SnSi$_3$Ge$_4$ (R3m, rhombohedral), neutral v$_{\mathrm{Sn}}$ center, 32-atom cell, from the pure elements by revTPSS (remark: doubtful: it includes the strain energy of another functional's geometry) → ΔE$_f$ 1.30 eV
α-GaN, Sb$_{\mathrm{Ga}}$ center, under +0.75% of biaxial strain in the (0001) plane, 1 in 18 by GGA-PBE → cell parameter a 3.243 Å, lattice constant c 5.330 Å, average distance from the dopant site to its 4 nearest neighbors 2.239 Å, relative variation of the volume per atom 2.006 %
WMoCSi (P31m, trigonal) by SevenNet-0 (machine-learned potential) → VRH shear modulus G 67.27 GPa, polycrystalline Young's modulus (Hill) 184.9 GPa, highest zone-center phonon frequency of the computed cell 651.5 cm^-1, enthalpy of mixing ΔH$_{mix}$ from the P$\bar{6}$m2 end members Mo$_2$CSi and W$_2$CSi -21.90 meV atom⁻¹
MgO (Fm-3m), (110) surface, 9.0 Å film by HSE06@PBE → calculated electronic band gap 3.62 eV [measured: bulk MgO (Fm-3m): band gap = 7.8 eV (direct)]
MgSiO$_3$(001) slab (C2/m, monoclinic), 16.5 Å film by DFT-LDA (remark: doubtful: it includes the strain energy of another functional's geometry) → surface energy per unit area 2.01 J m⁻²
tantalum niobium phosphide (TaNbP$_2$) (Pmm2, orthorhombic), Bi$_{\mathrm{Ta}}$ center, 1 in 8 by GGA-PBEsol → cell parameter a 3.325 Å, lattice constant b 3.342 Å, lattice constant c 5.746 Å, average distance from the dopant site to its 6 nearest neighbors 2.707 Å, relative variation of the volume per atom 2.815 %
TaTiCN (R3m, rhombohedral) by GGA-PBE → electronic DOS in a window of about ±0.4 eV centered on the Fermi energy 0.338 states/eV per atom
hafnium zirconium oxide (HfZrO$_4$) (Pmmn, orthorhombic) by GGA-PBE → volume 11.4 Å³/atom